Calculated properties

Within r2SCAN+U, MgZnNi$_4$O$_8$ (space group C2/m) is found to have an electrons per atom (filled shells, Zn 3d) of 9.9, a band centre from the valence band top (filled shells, Zn 3d) of -4.84 eV, an electrons per atom (filled shells, Ni 3d) of 8.1, a band centre from the valence band top (filled shells, Ni 3d) of -3.58 eV, an electrons per atom (filled shells, O 2p) of 5.1 and a band centre from the valence band top (filled shells, O 2p) of -3.61 eV.
C$_{10}$H$_{13}$NO$_5$ (space group P$\bar{1}$) was studied in r2SCAN+rVV10, where its electrons per atom (filled shells, N 2p) equals 3.5 and its band centre from the valence band top (filled shells, N 2p) equals -6.24 eV.